Calculated properties

Within r²SCAN, Al5Ga (space group P63/mmc) is found to have a magnetic moment per atom of 0.0 μB per atom.